Computed values

compound  case  functional  remark  Ga 2p3/2 core ionization energy (relative to the vacuum level of the surface with no adsorbate, calibrated using one experimental peak) [eV]
hydroxylated monoclinic HfO2 (-111) facet with 2.3 terminal OH and 2.3 μ-OH groups per nm²  Ga atom (bonded to 3 C, and to O of the surface) of intact adsorbed GaMe3, adsorbed at an areal density of 0.76/nm²  r2SCAN ΔSCF on r2SCAN+rVV10 geometries  its lab check passed, but had no case like this; its calibration, in a metal, may not carry over  1121.27
clean a-InGaZnO4 slab  surface Ga atom (bonded to 3 O, and to C of the adsorbate; 2.4 Å below the adsorbate-free surface's top heavy atom) beside reacted GaEt3 (split into C4H10Ga (on O) and C2H5 (on Ga)), adsorbed at an areal density of 0.86/nm²  HSE06 ΔSCF on r2SCAN+rVV10 geometries  its lab check passed, but had no case like this; one small patch, and a learned potential made the glass; its calibration, in a metal, may not carry over; other products may be lower  1122.83